{"formula": "Mg-doped wurtzite ZnO with Mg on 66.7% of cation sites", "case": "(0001) thin film, in-plane biaxial strain -1%, one Mg32Zn16O48 quasirandom supercell, homogeneous ferroelectric switching along the path through the planar h-BN-like configuration", "xc": "GGA-PBEsol", "remark": "the same calculation in r2SCAN+rVV10 missed its lab check; real films switch at far lower fields", "intrinsic switching field from the maximum slope of the energy path, forward [MV/cm]": 24.8, "intrinsic coercive field from the maximum slope of the switching path, backward [MV/cm]": 24.9}
{"formula": "gas-phase dissociative electron attachment e⁻ + CrO2HEt → Cr(O)HEt + O⁻", "xc": "ωB97M-V//ωB97X-D3(BJ)", "remark": "not checked against measurements; unsure, as CCSD(T) disagrees; the double hybrid and the other functionals disagree", "thermochemical threshold Eth(0 K) [eV]": 3.29}
{"formula": "wurtzite AlN with 37.5% Zn and 12.5% Mo on the cation sublattice", "case": "cell and ions relaxed to zero stress, single Al24Zn18Mo6N48 SQS cell", "xc": "r²SCAN", "remark": "not checked against measurements; only r2SCAN+rVV10 found the lowest electronic state; an electronic state is unsure", "a-axis lattice constant [Å]": 3.208, "lattice constant c [Å]": 5.116}
{"formula": "initially clean RuAl(110) after adsorption of 23.9 H atoms per nm²", "case": "removal of one surface atom as RuH2(g), 1.00 nm^2 surface supercell", "xc": "RPBE//r2SCAN+rVV10", "remark": "not checked against measurements; an upper bound; r2SCAN+rVV10's magnetism here may be an artefact", "lowest removal energy found among the sites, with any ligands supplied by the surface [eV]": 5.16}
{"formula": "dissociative electron capture by gaseous C2H5Cl to give CH3CHCl + H⁻", "case": "parent molecule: chloroethane", "xc": "r2SCAN-D4//ωB97X-D3(BJ)", "remark": "not checked against measurements", "thermochemical threshold Eth(0 K) [eV]": 3.18}
{"formula": "O2 adsorbed on Ru(10-15)", "xc": "r2SCAN+rVV10//rev-vdW-DF2", "remark": "the same calculation in rev-vdW-DF2 missed its lab check on binding energies; some starts fell apart, so it may be short-lived", "Gibbs adsorption energy within the harmonic approximation at 200 °C and 10 Pa [eV]": -1.62, "Gibbs adsorption energy within the harmonic approximation at 300 °C and 10 Pa [eV]": -1.38, "Gibbs adsorption energy within the harmonic approximation at 400 °C and 10 Pa [eV]": -1.14}
{"formula": "gas-phase reaction InHMe2 → InMe2 + H", "xc": "a collision-limit estimate on r2SCAN-D4//PBE0-D3(BJ)", "remark": "not checked against measurements", "upper limit of log10 k∞ (k∞ in s⁻¹) at 200 °C": -14.8, "upper limit of log10 k∞ (k∞ in s⁻¹) at 300 °C": -9.3, "upper limit of log10 k∞ (k∞ in s⁻¹) at 400 °C": -5.4}
{"formula": "Si3N4/Si(111)", "case": "mean line of the regular Si atoms inside the amorphous Si3N4 in a stack", "xc": "r2SCAN ΔSCF on HSE06 geometries", "remark": "one small model of the interface; includes this model's interface dipole", "Si 2p core-electron binding energy (CEBE) from the Si VBM, with one-line calibration to experiment [eV]": 101.95}
{"formula": "amorphous mixed oxide of indium, gallium and zinc in the atomic proportions 2:1:2", "case": "Ga atom (bonded to 4 O at 1.83 to 1.88 Å), pristine structure from quench run 2", "xc": "HSE06 on r2SCAN geometries", "remark": "such values missed their lab check; a learned potential made the glass", "⁷¹Ga quadrupolar coupling constant C_Q [MHz]": 22.7}
{"formula": "Al3Ti", "sg": "I4/mmm", "case": "(101) surface, outer planes as cut: Al/Al/Ti/Al at depths of 0.0/0.9/1.8/2.6 Å, axes: 3.8 × 3.8 × 8.6 Å", "xc": "r2SCAN+rVV10//rev-vdW-DF2", "remark": "not checked against measurements", "work function φ [eV]": 4.06}
{"formula": "Si3N4(0001) (β phase, bare surface)", "case": "etch step CF4(g) → CF2 (on 1 N) + 2 F (each on 1 Si) (CF4 breaking its C-F bond), 1.50 nm^2 surface supercell", "xc": "RPBE//r2SCAN+rVV10", "remark": "not checked against measurements; the surface is metastable, as it has a lower form", "activation barrier relative to the adsorbed state [eV]": 0.41, "ΔETS (relative to the separated reactants) [eV]": 0.73, "barrier height for the reverse reaction [eV]": 4.45, "overall energy barrier (largest energy rise from any state to any later state) [eV]": 0.73}
{"formula": "tetragonal PbTiO3 with Ba replacing Pb at the 180° domain wall on (100)", "case": "under SrTiO3 epitaxial constraint on a and b, charge state 0, defect at (0, 0, 0) in paraelectric-cell coordinates, wall area per defect 65 Å²", "xc": "LDA on r2SCAN+rVV10 geometries", "remark": "not checked against measurements", "defect-to-DW binding energy (positive means attraction) [eV]": 0.158, "absolute value of the defect energy difference between the two domains [eV]": 0.002}
{"formula": "an adlayer of EtCp on Ni/Si-terminated NiSi(111)", "case": "1.16 nm² cell", "xc": "r2SCAN+rVV10//rev-vdW-DF2", "remark": "not checked against measurements", "average formation energy per adsorbate with respect to CH4 and H2 gases, 0.9 adsorbates/nm² [eV]": 5.80, "average formation energy per adsorbate with respect to CH4 and H2 gases, 1.7 adsorbates/nm² [eV]": 5.89, "average formation energy per adsorbate with respect to CH4 and H2 gases, 2.6 adsorbates/nm² [eV]": 5.94, "average formation energy per adsorbate with respect to CH4 and H2 gases, 3.5 adsorbates/nm² [eV]": 6.65, "average formation energy per adsorbate with respect to CH4 and H2 gases, 4.3 adsorbates/nm² [eV]": 7.22}
{"formula": "loss of one F atom from adsorbed SiFI3 to the surface, forming SiI3* and F*, on Si-terminated Mo3Si(110)", "xc": "RPBE//rev-vdW-DF2", "forward activation barrier from the adsorbed reactant [eV]": 1.48, "apparent activation barrier, referenced to the gas-phase reactant [eV]": 0.69}
{"formula": "gaseous [BCl2(OiPr)]2", "xc": "PBE0-D3(BJ)", "interatomic distance between the central boron atom and the chlorine atom of the ligand [Å]": 1.808, "interatomic distance between the central boron atom and the oxygen atom of the ligand [Å]": 1.513, "IAO atomic charge at the B centre [e]": 0.33, "Bader charge of the central B atom [e]": 2.20, "M–M distance, where M is the central atom [Å]": 2.187}
{"formula": "amorphous ternary oxide containing indium and gallium in a mole ratio of 1 to 2", "case": "O atom (bonded to 1 In and 2 Ga; 2.59 Å from the defect) at an O vacancy holding two H (charge 0; as two H on metals; the missing O was bonded to 4 Ga; nearest metals Ga at 1.6 Å, Ga at 2.1 Å, Ga at 2.3 Å, Ga at 2.3 Å and Ga at 3.2 Å)", "xc": "HSE06 on r2SCAN geometries", "remark": "such values missed their lab check; a learned potential made the glass", "¹⁷O quadrupole coupling constant (C_Q) [MHz]": 4.92}